Compound, Space group, Case, Method, Remark, Formation energy per atom [eV per atom], experimental value
InGa2AsPSb, Pmn21, 2 + 2 superlattice, DFT-PBEsol, -, -0.19, -
TaNbWAl, #99, 1 + 1 superlattice, MS2, doubtful: it includes the strain energy of another functional's geometry, -0.11, -
MgHgCd2Se4, #82, 1 + 1 superlattice, PET-OMat-S+D3(BJ) (machine-learned potential), -, -0.61, -
Pd3AuIn, C2/c, -, DFT-PBEsol, -, -0.37, -
BaSrAu2P2, #119, 1 + 1 superlattice, DFT (LDA), doubtful: it includes the strain energy of another functional's geometry, -0.87, -
LiCu2Pd2In, #44, 1 + 1 superlattice, DFT-PBEsol, -, -0.27, -
Cs4Cd4P2BiSb, #99, 1 + 1 superlattice, revTPSS, doubtful: it includes the strain energy of another functional's geometry, -0.32, -
TaMoV2C2, #6, -, DFT-r2SCAN, -, -0.52, -
SrIr2B2, #70, -, DFT-r2SCAN, -, -0.73, -
Ni2BC, Amm2, 3 + 3 superlattice, PET-OMat-S (machine-learned potential), -, 0.19, -
LaYAg2, #225, -, PET-OMat-S (machine-learned potential), -, -0.29, -
Sc2SbS, R-3m, -, DFT-PBEsol, -, -1.46, -
Y3Ru2Cd, P4/mmm, -, SCAN, doubtful: it includes the strain energy of another functional's geometry, -0.43, -
B82-Zr2Al, -, -, revTPSS, doubtful: it includes the strain energy of another functional's geometry, -0.38, -
Mn2FeCo, #38, 1 + 1 superlattice, DFT-r2SCAN, "doubtful: a missing or small moment may come from starting with too little spin, or none", 0.52, -
MgCdScN, #10, 1 + 1 superlattice, DFT-HSE06, -, 0.03, -
RhAl2Cu2, #85, 2 + 2 superlattice, BEEF-vdW, -, -0.41, -
LiNbRuPb, F-43m, -, DFT-r2SCAN, -, -0.18, -
MgCdTeSe, #99, 4 + 4 superlattice, DFT-HSE06, doubtful: it includes the strain energy of another functional's geometry, -0.80, -
La2PdPtGe4, #38, 1 + 1 superlattice, DFT-r2SCAN, -, -0.96, -
TiPtSi2, Cmcm, -, vdW-DF2, doubtful: it includes the strain energy of another functional's geometry, -0.29, -
ZrTiPt2Si4, #38, 1 + 1 superlattice, DFT-HSE06, -, -0.83, -
VMo2Si3C6, P3m1, -, SCAN, doubtful: it includes the strain energy of another functional's geometry, 0.15, -
Pb2CdSe3, #71, -, PET-OMAD-S (machine-learned potential), -, -0.50, -
V4MnCrAl2, #47, 2 + 2 superlattice, PET-OMat-S (machine-learned potential), -, -0.16, -
L12 NbCo3, Pm-3m, -, RPA@r²SCAN, -, -0.07, NbCo3 (phase not stated): formation enthalpy -14.1 kcal/mol (298 K)
LaCuAuGe2, #119, -, BLYP, doubtful: it includes the strain energy of another functional's geometry, -0.41, -
Sc4RuCu2Ga, #166, -, DFT-r2SCAN, -, -0.51, -
CaRhSiN, #129, -, DFT-r2SCAN, -, -1.19, -
Ni2Zn2Ge, #164, -, DFT-HSE06, -, -0.25, -
ordered In0.5Ga0.5Se, -, nanosheet, rev-vdW-DF2, -, -0.45, -
Nb2Co2SiGe, #26, 4 + 4 superlattice, DFT-PBEsol, -, -0.68, -